First-principles data

| Crystal | Symmetry | Case | Theory | Remark | Result |
|---|---|---|---|---|---|
| Zr2TiN | Immm | (100) surface, 6.6 Å film | r2SCAN | - | D(E) averaged from about 0.2 eV below to about 0.2 eV above EF 1.048 states/eV per atom |
| tetragonal niobium silicide Nb2Si | I4/mcm | - | HSE06 | - | D(E) averaged from about 0.2 eV below to about 0.2 eV above EF 0.495 states/eV per atom |
| Pt-Ag compound PtAg3 | - | (010)-oriented film, ~8 Å thick ({110} of the parent cubic lattice), outermost Ag replaced by Cd | HISS | - | D(E) averaged from about 0.2 eV below to about 0.2 eV above EF 0.290 states/eV per atom |
| LaRhAl2 | - | (001) film, about 11 Å thick (on the ordered crystal's own axes) | HSE06 | - | D(E) averaged from about 0.2 eV below to about 0.2 eV above EF 0.500 states/eV per atom |
| CaYRh2 | P4/mmm | (110) surface, 7.1 Å film | HSE03 | - | D(E) averaged from about 0.2 eV below to about 0.2 eV above EF 0.544 states/eV per atom |
| tetragonal Sc-Pd-Cu compound ScPd2Cu (100) surface | I4/mmm | 10.1 Å thick | PBEsol | - | D(E) averaged from about 0.2 eV below to about 0.2 eV above EF 0.438 states/eV per atom |
| tetragonal Nb-Cu-Al compound NbCuAl (110) surface | I4mm | 16.2 Å thick | HSE06 | - | D(E) averaged from about 0.2 eV below to about 0.2 eV above EF 0.324 states/eV per atom |
| orthorhombic NiGe (110) surface | Pnma | 7.2 Å thick | optB86b-vdW | - | D(E) averaged from about 0.2 eV below to about 0.2 eV above EF 0.554 states/eV per atom |
| WGe2 | I4/mmm | (101) surface, 12.3 Å film | LDA | - | D(E) averaged from about 0.2 eV below to about 0.2 eV above EF 0.405 states/eV per atom |
| Ni4Cu3Zn | I4/mmm | - | SOGGA | doubtful | D(E) averaged from about 0.2 eV below to about 0.2 eV above EF 1.255 states/eV per atom |
| tetragonal Ti-Nb-Ga compound TiNb2Ga2 (100) surface | P4/mbm | 13.6 Å thick | r2SCAN | - | D(E) averaged from about 0.2 eV below to about 0.2 eV above EF 0.890 states/eV per atom |
| FeRh2Ge | - | (100) film, about 8 Å thick (on the ordered crystal's own axes), with Co for the outermost Fe | PBEsol | - | D(E) averaged from about 0.2 eV below to about 0.2 eV above EF 0.989 states/eV per atom; spin polarisation near the Fermi level -32.97 %; largest single-site spin moment (m_max) 2.996 μ_B |
| trigonal hafnium zirconium nitride Hf2Zr3N4 | P-3m1 | - | LDA | - | D(E) averaged from about 0.2 eV below to about 0.2 eV above EF 0.512 states/eV per atom |
| hexagonal scandium copper germanide ScCuGe (10-10) surface | P-62m | 11.1 Å thick | r2SCAN | - | D(E) averaged from about 0.2 eV below to about 0.2 eV above EF 0.272 states/eV per atom |
| La-Ru-In compound La3RuIn | - | (10-10)-oriented film, ~13 Å thick, indexed on the ordered crystal's axes, outermost La replaced by Lu | PBEsol | - | D(E) averaged from about 0.2 eV below to about 0.2 eV above EF 0.858 states/eV per atom |
| Hf3P | I-4 | (110) surface, 15.0 Å film | optB88-vdW | - | D(E) averaged from about 0.2 eV below to about 0.2 eV above EF 0.803 states/eV per atom |
| LaNiCuSi2 | - | (100) film, about 8 Å thick (on the ordered crystal's own axes) | SOGGA | - | D(E) averaged from about 0.2 eV below to about 0.2 eV above EF 0.632 states/eV per atom |
| tetragonal Y4CS3 (100) surface | I4/mmm | 13.4 Å thick | vdW-DF3-opt2 | - | D(E) averaged from about 0.2 eV below to about 0.2 eV above EF 0.375 states/eV per atom |
| monoclinic Ni-Ag-Sn-Bi compound Ni3AgSn2Bi (010) surface | Cm | 10.4 Å thick | LDA | - | D(E) averaged from about 0.2 eV below to about 0.2 eV above EF 0.684 states/eV per atom |
| Y8InSe4 | I4/m | (101) surface, 11.3 Å film | r2SCAN | - | D(E) averaged from about 0.2 eV below to about 0.2 eV above EF 0.695 states/eV per atom |
| hafnium tantalum carbide Hf5TaC6 | - | (010)-oriented film, ~15 Å thick ({110} of the parent cubic lattice), outermost C replaced by Si | PBEsol | - | D(E) averaged from about 0.2 eV below to about 0.2 eV above EF 0.333 states/eV per atom |
| cubic cesium tungsten bromide Cs2WBr6 (111) surface | Fm-3m | 12.2 Å thick | BEEF-vdW | - | D(E) averaged from about 0.2 eV below to about 0.2 eV above EF 1.496 states/eV per atom |
| AuF2 | Cmce | sheet, 1 layer | r2SCAN+D3(BJ) | - | D(E) averaged from about 0.2 eV below to about 0.2 eV above EF 0.605 states/eV per atom |
| TaPdNiTe3 | P21/m | sheet, 1 layer | r2SCAN+D3(BJ) | - | D(E) averaged from about 0.2 eV below to about 0.2 eV above EF 0.309 states/eV per atom |